Simulation summary

Mn3B4(101) slab [#71] by r²SCAN → surface formation energy 2.31 J m-2
Nb2V4InSn(112) slab [#123] by r²SCAN → surface formation energy 1.77 J m-2
Zr4CoPd4Pb4(110) slab [#215] by r²SCAN → surface formation energy 1.42 J m-2
ScNbMn4 [R3m], (01-15) surface by r2SCAN+rVV10 → surface formation energy 2.22 J m-2
CdIn2PbAs4 [I-42m], (100) surface by r2SCAN+rVV10 → surface formation energy 0.76 J m-2
VFe(103) slab [#140] by GGA-PBEsol → surface formation energy 2.63 J m-2
Nb15Al3Sn2(100) slab [#84] by r²SCAN → surface formation energy 2.04 J m-2
Cs8CrAs14O4(011) slab [#5], spin-paired calculation by r2SCAN+rVV10 → surface formation energy 0.19 J m-2
SnGe(101) slab [#11] by r²SCAN → surface formation energy 0.82 J m-2
V3Mn4Ga(110) slab [#229] by r²SCAN → surface formation energy 2.02 J m-2
TaMnAl(301) slab [#74] by r²SCAN → surface formation energy 2.61 J m-2
Cs8O(N3)3(SeO4)F(100) slab [#1] by r2SCAN+rVV10 (remark: perhaps lowered by a distortion) → surface formation energy 0.24 J m-2
FeCo3 [P4/mmm], (001) surface by r²SCAN → surface formation energy 2.75 J m-2
VMn2C(210) slab [#62] by r²SCAN → surface formation energy 2.80 J m-2
BaSm2MnHPO2F2(0001) slab [#160] by r²SCAN (remark: may be polar) → surface formation energy 1.68 J m-2
KTlHg2Te4(301) slab [#121] by r2SCAN+rVV10 (remark: perhaps lowered by a distortion) → surface formation energy 0.18 J m-2
MgZn3O4(105) slab [#139] by r²SCAN → surface formation energy 1.22 J m-2
Rb3Cu2O5(010) slab [#63] by r²SCAN → surface formation energy 0.14 J m-2
Fe7Ge(201) slab [#12] by r2SCAN+rVV10 → surface formation energy 2.57 J m-2
CsZr3F13 [P63mc], (10-11) surface by r2SCAN+rVV10 → surface formation energy 0.42 J m-2
LaFe3O6(111) slab [#45] by r²SCAN (remark: perhaps lowered by a distortion) → surface formation energy 0.86 J m-2
Na4MgWO6(11-1) slab [#5] by r2SCAN+rVV10 → surface formation energy 1.13 J m-2
CdO (cadmium oxide) [#221], (100) surface by r²SCAN (remark: perhaps lowered by a distortion) → surface formation energy 0.78 J m-2; vs experiment: CdO (Fm-3m): mean surface energy 0.5 J/m² (rough surface enthalpy from heat of dissolution of powder, heat of solution calorimetry)
zinc-blende MnN [F-43m], (111) surface, no spin by GGA-PBEsol → surface formation energy 1.46 J m-2